DFT results

Formula, Symmetry, Theory, Formation energy [eV per atom]
Si6O, "P-31c, No. 163", MACE-MPA-0 (machine-learned potential), 0.25
ordered GaTe0.5S0.5, "Fmmm, No. 69", PET-MAD-S 1.6 (machine-learned potential), -0.38